When the reaction Ru(tmm)(CO)3 → Ru(tmm)(CO)2* + CO (Ru(tmm)(CO)3 = tricarbonyl(trimethylenemethane)ruthenium) on bare amorphous HfO2 (1.19 nm² cell, gas at 10 Pa) is calculated with transition-state theory on rev-vdW-DF2//r²SCAN+rVV10 (remark: this method missed its lab check on sticking probabilities; one patch of a glass that a learned potential made; the adsorbed molecule has a nearly broken bond), the Arrhenius activation energy of the surface reaction starting from the adsorbed state at 250 °C is 1.27 eV and the log10 of the rate constant from the adsorbed state in s⁻¹ at 250 °C is 1.4.
We ran transition-state theory on optB88-vdW//r²SCAN+rVV10 on the reaction Ru(EtCp)(dmpd) → C14H19Ru* + H* (by C-H scission; Ru(EtCp)(dmpd) = (2,4-dimethylpentadienyl)(ethylcyclopentadienyl)ruthenium) at a full inhibitor layer of acetylacetone (enol) (bound by Hacac → C5H7O2* + ½ H2; 2.7 per nm²), less one molecule per cell, on bare Cu(111) slab (10 Pa gas pressure, 1.48 nm² cell) (remark: not checked against measurements; the inhibitors move aside, over an unknown barrier; with estimated vibrations) and found that its Arrhenius activation energy of the surface reaction starting from the adsorbed state at 250 °C is 1.57 eV, its log10 of the rate constant from the adsorbed state in s⁻¹ at 250 °C is -1.1, its decadic logarithm of the reverse reaction rate constant, k in s⁻¹, at 250 °C is 6.0 and its log10 of the fraction of impinging molecules that react at 250 °C is -8.5.
We ran transition-state theory on rev-vdW-DF2//r²SCAN+rVV10 on the reaction O-H* + Hf(MeCp)2Me(OMe) → O-Hf(MeCp)2Me* + MeOH (Hf(MeCp)2Me(OMe) = methoxo(methyl)bis(methylcyclopentadienyl)hafnium) on α-cristobalite SiO2(101) with 4.9 single silanols per nm² (1.63 nm² cell, gas at 10 Pa) (remark: this method missed its lab check on sticking probabilities) and found that its Arrhenius activation energy of the surface reaction starting from the adsorbed state at 250 °C is 0.29 eV, its log10 of the rate constant from the adsorbed state in s⁻¹ at 250 °C is 8.0, its decadic logarithm of the reverse reaction rate constant, k in s⁻¹, at 250 °C is 4.9 and its log10 of the fraction of impinging molecules that react at 250 °C is -2.9.
We ran transition-state theory on rev-vdW-DF2//r²SCAN+rVV10 on the reaction TaCl5 → TaCl4* + Cl* at a full inhibitor layer of aniline (bound by aniline → C6H6N* + ½ H2; 2.7 per nm²), less one molecule per cell, on bare W(110) slab (10 Pa gas pressure, 1.48 nm² cell) (remark: not checked against measurements; with estimated vibrations) and found that its Arrhenius activation energy of the surface reaction starting from the adsorbed state at 400 °C is 0.63 eV, its log10 of the rate constant from the adsorbed state in s⁻¹ at 400 °C is 8.5, its decadic logarithm of the reverse reaction rate constant, k in s⁻¹, at 400 °C is 12.7 and its log10(forward TOF / s⁻¹) at 400 °C, without the back reaction is 4.0.
We ran transition-state theory on rev-vdW-DF2//r²SCAN+rVV10 on the reaction Hf(MeCp)2Me2 → C14H19Hf* + H* (by C-H scission; Hf(MeCp)2Me2 = dimethylbis(methylcyclopentadienyl)hafnium) at a full inhibitor layer of (dimethylamino)trimethylsilane (bound by SiMe3(NMe2) → SiC5H14N* + ½ H2; 1.9 per nm²) on bare Ru(0001) (1.57 nm² cell, gas at 10 Pa) (remark: not checked against measurements; the inhibitors move aside, over an unknown barrier; with estimated vibrations) and found that its Arrhenius activation energy of the surface reaction starting from the adsorbed state at 250 °C is 1.20 eV, its log10 of the rate constant from the adsorbed state in s⁻¹ at 250 °C is -0.3, its decadic logarithm of the reverse reaction rate constant, k in s⁻¹, at 250 °C is 6.8 and its log10 of the fraction of impinging molecules that react at 250 °C is -13.5.
When the reaction [C4H9S]* + GaCl3 → Cl* + [C4H9S]GaCl2 at a full inhibitor layer of butanethiol (bound by BuSH → C4H9S* + ½ H2; 5.6 per nm²), less one molecule per cell, on clean TiN(100) (10 Pa gas pressure, 1.78 nm² cell) is calculated with transition-state theory on rev-vdW-DF2//r²SCAN+rVV10 (remark: not checked against measurements; from a constrained structure, not a true saddle; the reference layer relaxed to a lower form; the top may be a constrained point on the way into the layer; with estimated vibrations), the Arrhenius activation energy of the surface reaction starting from the adsorbed state at 250 °C is 0.62 eV, the log10 of the rate constant from the adsorbed state in s⁻¹ at 250 °C is 6.1 and the log10 of the fraction of impinging molecules that react at 250 °C is -7.2.
We ran transition-state theory on rev-vdW-DF2//r²SCAN+rVV10 on the reaction Ru(acac)2(CO)2 → Ru(acac)(CO)2* + acac* (Ru(acac)2(CO)2 = bis(acetylacetonato)dicarbonylruthenium) on model of the native oxide film on cobalt, wurtzite CoO(0001) with bridging OH at a surface density of 5.7 nm⁻² (10 Pa gas pressure, 1.40 nm² cell) (remark: this method missed its lab check on sticking probabilities; a lower path may exist; a lower, reacted state exists; this method nearly closes the oxide's gap) and found that its Arrhenius activation energy of the surface reaction starting from the adsorbed state at 250 °C is 1.27 eV, its log10 of the rate constant from the adsorbed state in s⁻¹ at 250 °C is -0.6, its decadic logarithm of the reverse reaction rate constant, k in s⁻¹, at 250 °C is -1.9 and its log10(forward TOF / s⁻¹) at 250 °C, without the back reaction is -8.9.
We ran transition-state theory on optB88-vdW//r²SCAN+rVV10 on the reaction MoO2Cl2 → MoOCl2* + O* at a full inhibitor layer of butanethiol (bound by BuSH → C4H9S* + ½ H2; 5.9 per nm²), less one molecule per cell, on bare Mo(110) slab (10 Pa gas pressure, 1.54 nm² cell) (remark: not checked against measurements; from a constrained structure, not a true saddle; its electronic state is in doubt; the adsorbed precursor is ionized, so this holds only at about one per cell; the top may be a constrained point on the way into the layer; with estimated vibrations) and found that its Arrhenius activation energy of the surface reaction starting from the adsorbed state at 400 °C is 0.18 eV and its log10 of the rate constant from the adsorbed state in s⁻¹ at 400 °C is 10.9.